amorphous WO₃ slab with a surface OH density of 4.1 per nm², modeling the native oxide on tungsten, reaction [C4H10O3P]* + Ru(tmm)(CO)3 → [C4H10O3P]Ru(tmm)(CO)2* + CO (Ru(tmm)(CO)3 = tricarbonyl(trimethylenemethane)ruthenium) at a full inhibitor layer of butylphosphonic acid (bound by BuPO3H2 + OH* → PC4H10O3* + H2O; 1.4 per nm²), less one molecule per cell,, 1.46 nm² cell, gas at 10 Pa / transition-state theory on optB88-vdW//r2SCAN+rVV10 (remark: not checked against measurements; an unconfirmed saddle; one patch of a glass that a learned potential made; with estimated vibrations) / lg(k/s⁻¹) for the reaction starting from the adsorbed state, 250 °C -7.5
clean Ru(0001), reaction [C6H17N2Si]* + RuCp2 → C5H5* + [C6H17N2Si]Ru(C5H5)* (RuCp2 = bis(cyclopentadienyl)ruthenium) at a full inhibitor layer of bis(dimethylamino)dimethylsilane (bound by SiMe2(NMe2)2 → SiC6H17N2* + ½ H2; 1.9 per nm²), 1.57 nm² cell, gas at 10 Pa / transition-state theory on rev-vdW-DF2//r2SCAN+rVV10 (remark: not checked against measurements; an unconfirmed saddle; with estimated vibrations) / lg(k/s⁻¹) for the reaction starting from the adsorbed state, 250 °C -9.8
clean W(110), reaction [C5H14NSi]* + SiH2(NEt2)2 → NEt2* + [C5H14NSi]SiH2(NEt2)* (SiH2(NEt2)2 = bis(diethylamino)silane) at a full inhibitor layer of (dimethylamino)trimethylsilane (bound by SiMe3(NMe2) → SiC5H14N* + ½ H2; 2.0 per nm²), 1.48 nm² cell, gas at 10 Pa / transition-state theory on optB88-vdW//r2SCAN+rVV10 (remark: not checked against measurements; from a constrained structure, not a true saddle; with estimated vibrations) / lg(k/s⁻¹) for the reaction starting from the adsorbed state, 250 °C -27.2
bare Cu(111), reaction [C6H5S]* + Ru(tmm)(CO)3 → [C6H5S]Ru(tmm)(CO)2* + CO (Ru(tmm)(CO)3 = tricarbonyl(trimethylenemethane)ruthenium) at a full inhibitor layer of benzenethiol (bound by PhSH → C6H5S* + ½ H2; 5.4 per nm²), less one molecule per cell,, 1.48 nm² cell, gas at 10 Pa / transition-state theory on rev-vdW-DF2//r2SCAN+rVV10 (remark: not checked against measurements; a lower path may exist; from a constrained structure, not a true saddle; with estimated vibrations) / lg(k/s⁻¹) for the reaction starting from the adsorbed state, 250 °C -32.0